DFT results

Sc3InS [Pm-3m]
functional: DFT-r2SCAN
mean Bader basin volume (Sc): 13.6 Å³
mean Bader basin volume (In): 44.7 Å³
mean Bader basin volume (S): 25.3 Å³

Ba2LuRuO6 [Fm-3m]
functional: DFT-r2SCAN
mean spins with what they induce (Ru): 2.89 μB

Ca₃V₂Si₃O₁₂ [P1̄]
functional: DFT-HSE06
calculated least direct gap: 3.01 eV

NaMg₂TiF₈ (sodium magnesium titanium fluoride) [Cmmm]
functional: r2SCAN+U shifted to the HSE06 gap
refractive index at 589 nm (along a): 1.44
refractive index at 589 nm (along b): 1.41
refractive index at 589 nm (along c): 1.44

CsCrAs₂O₇ [P2₁/c]
functional: r2SCAN+U
field gradient Vzz (Cs): -7.79 ×10²¹ V/m²
field gradient's asymmetry (Cs): 0.71
quadrupole coupling size (Cs): 0.646 MHz
highest NQR line (Cs): 0.131 MHz
field gradient Vzz (Cr): -0.70 ×10²¹ V/m²
field gradient's asymmetry (Cr): 0.57

LaRh₄Ge₆ (lanthanum rhodium germanide) [I4̄2m]
functional: DFT-r2SCAN
permittivity at 633 nm (ε1): 15
permittivity at 633 nm (ε2): 21

Mg₂InTaN₄ (magnesium indium tantalum nitride) [I4̄2m]
functional: DFT-r2SCAN
volume: 13.7 Å³/atom

Ba₃SrSb₂O₉ [P3̄m1]
functional: DFT-r2SCAN
mean electron mass: 0.33 m_e